Within PBE+D3, a two-dimensional crystal of Sn3S4Se2 (uniaxially strained in-plane by +1.5%, normal to a shortest lattice vector) is found to have an electron affinity of 5.22 eV.
A sheet of Bi4Se3Te3 was studied in DFT-PBE (remark: doubtful), where its electron affinity equals 4.63 eV.
Within DFT-HSE06, a sheet of WSeTe (+2% uniaxial strain in its plane, at right angles to a shortest lattice vector, other dimensions held) is found to have an electron affinity of 3.33 eV.
A two-dimensional crystal of ScBiSe2Te was studied in DFT-PBE (remark: doubtful), where its electron affinity equals 4.13 eV.
Within DFT-PBE, a two-dimensional crystal of HfSSe is found to have an electron affinity of 5.01 eV.
Within DFT-r2SCAN, a two-dimensional crystal of InGaS2 (remark: doubtful) is found to have an electron affinity of 4.31 eV.
Within DFT-HSE06, a two-dimensional crystal of WSSe (remark: doubtful) is found to have an electron affinity of 3.78 eV.
Within DFT-PBE, a sheet of SnO (+0.75% uniaxial strain in its plane, at right angles to a shortest lattice vector) is found to have an electron affinity of 2.35 eV.